Computed values

DFT-PBEsol predicts that ScInSiGeO₇ in P1, triclinic ((001) plane strained biaxially by +2.4%, remaining dimensions unchanged) (remark: doubtful) has an energy relative to the unstrained cell of 13.52 meV/atom.
MACE-MPA-0 (machine-learned potential) gives Ba₃TaZr₂O₉ in P4/mmm, tetragonal an elastic constant C44 of 72.38 GPa.
DFT (r2SCAN) gives BaSrHfZrO₆ in Pmmm, orthorhombic (-0.5% [001] uniaxial strain) (remark: doubtful) a hole mass (harmonic mean over directions) of 1.292 m_e.
PBE+D3(BJ) predicts that In2GaPSb2 in P3m1 has a volume of 29.5 Å³ per atom.
PET-MAD-S 1.6 (machine-learned potential) predicts that TiPdAgIn in F-43m (remark: without LO-TO splitting) has a highest zone-center phonon frequency of 223 cm⁻¹.
PBE+D3(BJ) predicts that PtSSe in P-3m1, trigonal (ordering with P-3m1 symmetry, 12% of pairs unlike) has a density of states within about 0.4 eV of the Fermi level of 0.205 states/eV per atom and an energy relative to the P-3m1 order with 25% unlike pairs of -5.496 meV/atom.
AM05 predicts that PbSi₆C₄Ge₃ in R3m, rhombohedral has a density of states within about 0.4 eV of the Fermi level of 0.246 states/eV per atom.
As measured, NbN (phase not stated) has a shear modulus of 156 GPa (isotropic average). As measured, NbN (ε, hexagonal, P63/mmc) has a Young's modulus of 480 GPa. DFT-PBE predicts that WC-type NbN in P-6m2 has a density of states within about 0.2 eV of the Fermi level of 0.113 states/eV per atom, a shear modulus (Hill average) of 214.3 GPa, a Young's modulus (Hill average) of 523.9 GPa, an elastic constant C11 of 568.5 GPa, an elastic constant C12 of 204.7 GPa and an elastic constant C13 of 132.3 GPa.